Relaxed structures from a DFT study of the gas-phase protolysis MoCl4 + CH3SH → Mo(CH3S)Cl3 + HCl

They can include metastable forms and fragments. Learned potentials proposed many of the starting structures.

A free molecule (1 C, 3 Cl, 3 H, 1 Mo and 1 S atoms, triplet), relaxed in ωB97X-D3(BJ):
9
pbc="F F F"
Mo -0.277 -0.659 1.311
C 0.282 0.666 -1.465
H 0.337 0.633 -2.562
H 1.294 0.805 -1.062
H -0.367 1.499 -1.162
S -0.419 -0.916 -0.912
Cl -1.18 -2.598 1.962
Cl 1.866 -0.507 1.938
Cl -1.536 1.077 1.95

A free molecule (1 C, 3 Cl, 3 H, 1 Mo and 1 S atoms, singlet), relaxed in ωB97X-D3(BJ):
9
pbc="F F F"
Mo 0.7 0.817 1.085
C -0.748 -0.915 -1.152
H 0.018 -0.54 -1.843
H -1.122 -1.882 -1.517
H -1.583 -0.204 -1.091
S -0.035 -1.185 0.495
Cl -1.064 2.18 1.222
Cl 2.338 1.407 -0.315
Cl 1.497 0.321 3.118

The reactants' complex (1 C, 4 Cl, 4 H, 1 Mo and 1 S atoms, triplet), relaxed in ωB97X-D3(BJ):
11
pbc="F F F"
Mo -0.663 -1.325 -0.751
Cl 1.434 -1.25 -1.575
Cl -1.193 -2.737 0.917
Cl -1.577 -2.537 -2.446
Cl -1.968 0.491 -1.01
C 0.958 1.541 0.554
H 1.799 1.335 -0.121
H 0.142 2.014 -0.006
H 1.295 2.18 1.38
S 0.437 -0.056 1.2
H -0.662 0.345 1.859
